Relaxed structures from a DFT study of CH3N(CH3)CH2CH2NCH2 adsorbed on Al-terminated Ni2Al3(10-11)

They can include metastable forms and reference structures, such as a clean host or a free molecule. Learned potentials proposed many of the starting structures, and made any amorphous part.

A slab (Al60C5H12N2Ni30), relaxed in rev-vdW-DF2 with the first 50 atoms held:
109
Lattice="11.7163 0 0 -5.5533 10.3166 0 0 0 25" pbc="T T F"
Al 5.361 1.13 6
Al 1.908 3.193 6
Al -1.546 5.256 6
Al 6.716 7.32 6
Al 3.262 9.383 6
Al 2.685 0.572 6.107
Al 8.154 1.882 6.054
Al -0.769 2.635 6.107
Al 4.7 3.946 6.054
Al 7.493 4.698 6.107
Al 1.246 6.009 6.054
Al 4.039 6.762 6.107
Al -2.208 8.072 6.054
Al 0.585 8.825 6.107
Al 6.055 10.136 6.054
Ni 9.837 0.777 7.418
Ni 6.383 2.841 7.418
Ni 2.929 4.904 7.418
Ni -0.524 6.967 7.418
Ni -3.978 9.031 7.418
Ni 7.162 0.221 7.528
Ni 3.708 2.284 7.528
Ni 0.254 4.348 7.528
Ni -3.2 6.411 7.528
Ni 5.063 8.474 7.528
Al 2.598 0.427 8.839
Al -0.856 2.49 8.839
Al 7.407 4.553 8.839
Al 3.953 6.617 8.839
Al 0.499 8.68 8.839
Al 5.391 1.179 8.892
Al 8.184 1.932 8.946
Al 1.937 3.243 8.892
Al 4.73 3.995 8.946
Al -1.517 5.306 8.892
Al 1.276 6.059 8.946
Al 6.746 7.369 8.892
Al -2.178 8.122 8.946
Al 3.292 9.433 8.892
Al 6.085 10.185 8.946
Ni 7.074 0.074 10.257
Ni 3.62 2.138 10.257
Ni 0.166 4.201 10.257
Ni -3.287 6.264 10.257
Ni 4.975 8.328 10.257
Ni 0.945 1.582 10.366
Ni 9.207 3.645 10.366
Ni 5.753 5.708 10.366
Ni 2.299 7.771 10.366
Ni -1.155 9.835 10.366
Al 8.108 1.793 11.644
Al -2.255 7.995 11.635
Al 6.02 10.05 11.637
Al 5.431 1.243 11.711
Al 4.637 3.88 11.653
Al 7.412 4.564 11.715
Al -1.497 5.366 11.732
Al 1.185 5.917 11.674
Al 3.961 6.625 11.688
Al 0.513 8.723 11.739
Al 3.322 9.468 11.745
Al 2.627 0.472 11.755
Al -0.814 2.546 11.752
Al 1.987 3.287 11.759
Al 6.764 7.396 11.792
Ni 9.873 0.845 13.213
Ni 0.849 1.4 13.205
Ni 9.119 3.457 13.17
Ni 2.948 5.036 13.231
Ni 5.651 5.496 13.229
Ni 2.19 7.612 13.173
Ni -1.291 9.635 13.213
Ni 6.398 2.944 13.311
Ni -0.429 7.008 13.29
Ni -3.927 9.086 13.285
Al 5.469 1.032 14.354
Al 8.04 1.686 14.446
Al 1.678 3.337 14.426
Al 4.417 3.625 14.434
Al -1.357 5.108 14.377
Al 4.09 6.857 14.4
Al -2.372 7.688 14.385
Al 3.176 9.416 14.425
Al 5.868 9.853 14.406
Al 7.618 4.802 14.46
Al 6.697 7.286 14.51
Al 0.57 8.827 14.518
Al 2.667 0.54 14.565
Al -0.818 2.514 14.597
Al 1.244 5.941 14.693
N 3.055 3.058 15.843
C 2.946 1.631 16.279
H 3.739 4.881 16.698
H 3.825 1.34 16.889
H 2.047 1.517 16.921
N 1.332 5.883 16.93
C 3.104 4.021 16.98
H -0.723 5.378 17.114
H 3.256 6.805 17.099
H -0.375 7.132 17.103
H 1.875 7.918 17.144
H 0.955 3.822 17.19
C 1.746 4.54 17.467
C -0.027 6.154 17.464
C 2.231 6.931 17.474
H 3.619 3.523 17.818
H 1.749 4.629 18.571
H -0.004 6.154 18.569
H 2.239 6.888 18.579

A slab (Al60C5H12N2Ni30), relaxed in rev-vdW-DF2 with the first 50 atoms held:
109
Lattice="11.7163 0 0 -5.5533 10.3166 0 0 0 25" pbc="T T F"
Al 5.361 1.13 6
Al 1.908 3.193 6
Al -1.546 5.256 6
Al 6.716 7.32 6
Al 3.262 9.383 6
Al 2.685 0.572 6.107
Al 8.154 1.882 6.054
Al -0.769 2.635 6.107
Al 4.7 3.946 6.054
Al 7.493 4.698 6.107
Al 1.246 6.009 6.054
Al 4.039 6.762 6.107
Al -2.208 8.072 6.054
Al 0.585 8.825 6.107
Al 6.055 10.136 6.054
Ni 9.837 0.777 7.418
Ni 6.383 2.841 7.418
Ni 2.929 4.904 7.418
Ni -0.524 6.967 7.418
Ni -3.978 9.031 7.418
Ni 7.162 0.221 7.528
Ni 3.708 2.284 7.528
Ni 0.254 4.348 7.528
Ni -3.2 6.411 7.528
Ni 5.063 8.474 7.528
Al 2.598 0.427 8.839
Al -0.856 2.49 8.839
Al 7.407 4.553 8.839
Al 3.953 6.617 8.839
Al 0.499 8.68 8.839
Al 5.391 1.179 8.892
Al 8.184 1.932 8.946
Al 1.937 3.243 8.892
Al 4.73 3.995 8.946
Al -1.517 5.306 8.892
Al 1.276 6.059 8.946
Al 6.746 7.369 8.892
Al -2.178 8.122 8.946
Al 3.292 9.433 8.892
Al 6.085 10.185 8.946
Ni 7.074 0.074 10.257
Ni 3.62 2.138 10.257
Ni 0.166 4.201 10.257
Ni -3.287 6.264 10.257
Ni 4.975 8.328 10.257
Ni 0.945 1.582 10.366
Ni 9.207 3.645 10.366
Ni 5.753 5.708 10.366
Ni 2.299 7.771 10.366
Ni -1.155 9.835 10.366
Al 2.608 0.48 11.744
Al 5.443 1.259 11.672
Al 8.136 1.797 11.653
Al -0.846 2.466 11.699
Al 4.627 3.872 11.652
Al 7.439 4.597 11.71
Al 1.191 5.949 11.651
Al 3.939 6.654 11.728
Al 6.767 7.427 11.718
Al -2.27 7.973 11.663
Al 6.006 10.046 11.7
Al 1.933 3.289 11.793
Al -1.477 5.337 11.773
Al 0.557 8.722 11.766
Al 3.337 9.476 11.777
Ni -1.23 9.681 13.027
Ni 5.643 5.551 13.136
Ni 6.457 2.955 13.198
Ni 9.104 3.472 13.221
Ni -3.959 9.112 13.209
Ni 9.943 0.856 13.341
Ni 0.883 1.341 13.333
Ni 2.982 4.973 13.292
Ni -0.506 7.069 13.264
Ni 2.122 7.577 13.337
Al 5.33 1.182 14.285
Al 7.977 1.613 14.419
Al -0.612 2.864 14.364
Al 0.993 5.593 14.377
Al 6.721 7.305 14.368
Al 2.107 3.026 14.485
Al 4.653 3.782 14.473
Al 7.48 4.747 14.492
Al -1.668 5.343 14.47
Al 4.091 6.846 14.467
Al -2.351 7.966 14.536
Al 3.206 9.384 14.461
Al 2.836 0.336 14.644
Al 0.426 8.862 14.693
Al 5.981 9.9 14.684
N -2.185 9.214 16.066
C -0.724 9.088 16.431
H 10.018 0.943 16.942
H -0.168 1.876 16.912
N 6.229 10.08 16.906
H 1.877 0.847 17.041
H -0.405 9.959 17.037
H -0.604 8.186 17.063
H -3.606 8.108 17.224
C -3.087 9.084 17.245
C 11.048 0.986 17.323
H 6.03 7.983 17.257
H 4.513 8.895 17.261
C -4.092 10.226 17.454
C 5.567 8.928 17.567
H -2.454 9.07 18.147
H 11.031 1.062 18.426
H 1.339 0.067 18.544
H 5.633 9.039 18.665

A slab (Al60C5H12N2Ni30), relaxed in rev-vdW-DF2 with the first 50 atoms held:
109
Lattice="11.7163 0 0 -5.5533 10.3166 0 0 0 25" pbc="T T F"
Al 5.361 1.13 6
Al 1.908 3.193 6
Al -1.546 5.256 6
Al 6.716 7.32 6
Al 3.262 9.383 6
Al 2.685 0.572 6.107
Al 8.154 1.882 6.054
Al -0.769 2.635 6.107
Al 4.7 3.946 6.054
Al 7.493 4.698 6.107
Al 1.246 6.009 6.054
Al 4.039 6.762 6.107
Al -2.208 8.072 6.054
Al 0.585 8.825 6.107
Al 6.055 10.136 6.054
Ni 9.837 0.777 7.418
Ni 6.383 2.841 7.418
Ni 2.929 4.904 7.418
Ni -0.524 6.967 7.418
Ni -3.978 9.031 7.418
Ni 7.162 0.221 7.528
Ni 3.708 2.284 7.528
Ni 0.254 4.348 7.528
Ni -3.2 6.411 7.528
Ni 5.063 8.474 7.528
Al 2.598 0.427 8.839
Al -0.856 2.49 8.839
Al 7.407 4.553 8.839
Al 3.953 6.617 8.839
Al 0.499 8.68 8.839
Al 5.391 1.179 8.892
Al 8.184 1.932 8.946
Al 1.937 3.243 8.892
Al 4.73 3.995 8.946
Al -1.517 5.306 8.892
Al 1.276 6.059 8.946
Al 6.746 7.369 8.892
Al -2.178 8.122 8.946
Al 3.292 9.433 8.892
Al 6.085 10.185 8.946
Ni 7.074 0.074 10.257
Ni 3.62 2.138 10.257
Ni 0.166 4.201 10.257
Ni -3.287 6.264 10.257
Ni 4.975 8.328 10.257
Ni 0.945 1.582 10.366
Ni 9.207 3.645 10.366
Ni 5.753 5.708 10.366
Ni 2.299 7.771 10.366
Ni -1.155 9.835 10.366
Al 8.111 1.793 11.644
Al 2.611 0.441 11.713
Al 5.436 1.248 11.701
Al -0.852 2.504 11.692
Al 4.638 3.857 11.682
Al 7.412 4.577 11.697
Al 1.199 5.904 11.658
Al 3.973 6.639 11.726
Al 6.794 7.417 11.745
Al -2.247 8.001 11.652
Al 0.508 8.722 11.729
Al 3.312 9.481 11.747
Al 5.997 10.028 11.689
Al 1.971 3.263 11.79
Al -1.49 5.352 11.762
Ni 9.098 3.495 13.149
Ni 2.2 7.598 13.123
Ni 0.834 1.409 13.16
Ni 5.638 5.532 13.21
Ni 9.909 0.829 13.274
Ni 6.46 2.939 13.25
Ni 2.977 4.949 13.277
Ni -0.475 7.047 13.279
Ni -3.947 9.167 13.34
Ni -1.273 9.647 13.259
Al 5.513 1.048 14.336
Al 8.059 1.667 14.425
Al -0.793 2.677 14.417
Al 6.586 7.387 14.392
Al -2.425 7.745 14.409
Al 3.304 9.332 14.422
Al 2.762 0.742 14.452
Al 1.742 3.25 14.502
Al 4.632 3.746 14.547
Al 7.56 4.829 14.45
Al -1.502 5.216 14.469
Al 1.161 5.847 14.477
Al 3.997 6.76 14.518
Al 0.66 8.834 14.5
Al 5.997 10.075 14.68
N 2.633 2.151 15.915
C 3.863 2.942 16.265
H 4.575 2.314 16.839
H 3.556 3.781 16.923
H -3.434 9.988 16.887
N -5.524 10.272 16.866
H -0.929 1.862 16.979
H 6.742 8.232 17.136
H 4.985 8.543 17.135
H 9.717 0.454 17.174
C 1.861 1.816 17.151
C 1.395 0.371 17.342
H 1.023 2.523 17.28
C 10.708 0.859 17.422
C 5.957 8.928 17.467
H 2.543 2.001 17.996
H 1.403 0.175 18.431
H 10.815 0.933 18.519
H 5.98 9.007 18.569

A slab (Al60C5H12N2Ni30), relaxed in rev-vdW-DF2 with the first 50 atoms held:
109
Lattice="11.7163 0 0 -5.5533 10.3166 0 0 0 25" pbc="T T F"
Al 5.361 1.13 6
Al 1.908 3.193 6
Al -1.546 5.256 6
Al 6.716 7.32 6
Al 3.262 9.383 6
Al 2.685 0.572 6.107
Al 8.154 1.882 6.054
Al -0.769 2.635 6.107
Al 4.7 3.946 6.054
Al 7.493 4.698 6.107
Al 1.246 6.009 6.054
Al 4.039 6.762 6.107
Al -2.208 8.072 6.054
Al 0.585 8.825 6.107
Al 6.055 10.136 6.054
Ni 9.837 0.777 7.418
Ni 6.383 2.841 7.418
Ni 2.929 4.904 7.418
Ni -0.524 6.967 7.418
Ni -3.978 9.031 7.418
Ni 7.162 0.221 7.528
Ni 3.708 2.284 7.528
Ni 0.254 4.348 7.528
Ni -3.2 6.411 7.528
Ni 5.063 8.474 7.528
Al 2.598 0.427 8.839
Al -0.856 2.49 8.839
Al 7.407 4.553 8.839
Al 3.953 6.617 8.839
Al 0.499 8.68 8.839
Al 5.391 1.179 8.892
Al 8.184 1.932 8.946
Al 1.937 3.243 8.892
Al 4.73 3.995 8.946
Al -1.517 5.306 8.892
Al 1.276 6.059 8.946
Al 6.746 7.369 8.892
Al -2.178 8.122 8.946
Al 3.292 9.433 8.892
Al 6.085 10.185 8.946
Ni 7.074 0.074 10.257
Ni 3.62 2.138 10.257
Ni 0.166 4.201 10.257
Ni -3.287 6.264 10.257
Ni 4.975 8.328 10.257
Ni 0.945 1.582 10.366
Ni 9.207 3.645 10.366
Ni 5.753 5.708 10.366
Ni 2.299 7.771 10.366
Ni -1.155 9.835 10.366
Al 8.135 1.801 11.64
Al 1.186 5.938 11.643
Al -2.264 8.02 11.634
Al 5.452 1.22 11.737
Al 1.962 3.311 11.71
Al 4.654 3.851 11.664
Al 7.435 4.556 11.712
Al 3.968 6.658 11.715
Al 6.788 7.413 11.748
Al 0.482 8.688 11.703
Al 6.001 10.037 11.667
Al 2.657 0.496 11.8
Al -0.834 2.544 11.764
Al -1.511 5.365 11.775
Al 3.3 9.474 11.765
Ni 0.85 1.402 13.09
Ni 5.669 5.557 13.139
Ni 9.879 0.842 13.231
Ni 3.006 4.985 13.223
Ni 2.168 7.578 13.215
Ni 6.421 2.937 13.279
Ni 9.113 3.409 13.298
Ni -0.459 7.048 13.274
Ni -3.949 9.121 13.275
Ni -1.349 9.644 13.315
Al 2.113 3.039 14.327
Al -2.449 7.664 14.331
Al 5.043 1.258 14.362
Al 7.89 1.486 14.367
Al 7.571 4.826 14.445
Al 1.099 5.637 14.407
Al 6.624 7.348 14.431
Al 0.655 9.035 14.39
Al 4.646 3.882 14.525
Al -1.475 5.164 14.477
Al 4.045 6.784 14.493
Al 3.303 9.33 14.458
Al 5.91 9.956 14.541
Al -0.679 2.55 14.633
Al 2.332 0.436 14.995
N 0.521 0.4 16.15
C -0.183 1.693 16.426
H -1 8.824 16.692
H 10.613 1.472 17.004
H 0.439 2.367 17.046
H 5.096 0.8 17.057
H -2.625 8.195 17.099
H -4.674 8.858 17.082
N -2.406 10.306 17.231
C -1.863 8.942 17.365
C -4.825 9.917 17.363
H 3.827 1.976 17.501
C 4.183 0.949 17.656
H 6.004 9.952 18.02
C 1.949 0.134 18.093
H 1.805 1.206 18.295
H -1.533 8.754 18.404
H 4.438 0.797 18.722
H -3.438 9.942 19.062

A slab (Al60C5H12N2Ni30), relaxed in rev-vdW-DF2 with the first 50 atoms held:
109
Lattice="11.7163 0 0 -5.5533 10.3166 0 0 0 25" pbc="T T F"
Al 5.361 1.13 6
Al 1.908 3.193 6
Al -1.546 5.256 6
Al 6.716 7.32 6
Al 3.262 9.383 6
Al 2.685 0.572 6.107
Al 8.154 1.882 6.054
Al -0.769 2.635 6.107
Al 4.7 3.946 6.054
Al 7.493 4.698 6.107
Al 1.246 6.009 6.054
Al 4.039 6.762 6.107
Al -2.208 8.072 6.054
Al 0.585 8.825 6.107
Al 6.055 10.136 6.054
Ni 9.837 0.777 7.418
Ni 6.383 2.841 7.418
Ni 2.929 4.904 7.418
Ni -0.524 6.967 7.418
Ni -3.978 9.031 7.418
Ni 7.162 0.221 7.528
Ni 3.708 2.284 7.528
Ni 0.254 4.348 7.528
Ni -3.2 6.411 7.528
Ni 5.063 8.474 7.528
Al 2.598 0.427 8.839
Al -0.856 2.49 8.839
Al 7.407 4.553 8.839
Al 3.953 6.617 8.839
Al 0.499 8.68 8.839
Al 5.391 1.179 8.892
Al 8.184 1.932 8.946
Al 1.937 3.243 8.892
Al 4.73 3.995 8.946
Al -1.517 5.306 8.892
Al 1.276 6.059 8.946
Al 6.746 7.369 8.892
Al -2.178 8.122 8.946
Al 3.292 9.433 8.892
Al 6.085 10.185 8.946
Ni 7.074 0.074 10.257
Ni 3.62 2.138 10.257
Ni 0.166 4.201 10.257
Ni -3.287 6.264 10.257
Ni 4.975 8.328 10.257
Ni 0.945 1.582 10.366
Ni 9.207 3.645 10.366
Ni 5.753 5.708 10.366
Ni 2.299 7.771 10.366
Ni -1.155 9.835 10.366
Al 8.111 1.802 11.63
Al -2.257 8.005 11.646
Al 6.009 10.053 11.613
Al 2.615 0.454 11.728
Al 5.439 1.242 11.703
Al -0.838 2.535 11.734
Al 4.648 3.86 11.677
Al 7.427 4.572 11.718
Al -1.501 5.366 11.737
Al 1.197 5.902 11.666
Al 3.967 6.624 11.706
Al 0.502 8.726 11.732
Al 3.317 9.473 11.746
Al 1.987 3.268 11.774
Al 6.77 7.406 11.787
Ni 2.197 7.606 13.126
Ni 9.864 0.844 13.235
Ni 0.802 1.396 13.17
Ni 6.423 2.937 13.247
Ni 9.123 3.436 13.229
Ni 5.655 5.52 13.226
Ni 2.984 4.968 13.262
Ni -0.461 7.032 13.256
Ni -3.91 9.114 13.293
Ni -1.309 9.642 13.285
Al 5.433 1.061 14.349
Al 5.844 9.794 14.321
Al 7.978 1.624 14.38
Al -1.396 5.139 14.393
Al -2.388 7.691 14.411
Al 3.188 9.371 14.436
Al 2.679 0.741 14.491
Al 1.691 3.292 14.462
Al 4.596 3.751 14.546
Al 7.591 4.771 14.473
Al 1.201 5.886 14.511
Al 4.054 6.828 14.462
Al 6.701 7.287 14.502
Al 0.606 8.827 14.508
Al -0.811 2.503 14.634
N 2.547 2.231 15.93
C 3.815 2.964 16.265
H 0.381 0.423 16.56
N -0.68 2.233 16.824
H 4.502 2.306 16.836
H 9.682 0.593 16.881
H 3.548 3.81 16.936
H 8.924 2.21 17.021
H 0.308 4.098 17.125
C 0.453 1.322 17.2
C 1.872 1.882 17.204
C 9.788 1.596 17.317
H -1.456 4.132 17.318
C -0.551 3.539 17.515
H 2.484 1.116 17.721
H 1.904 2.769 17.862
H 0.264 0.984 18.237
H 9.811 1.518 18.419
H -0.445 3.384 18.605
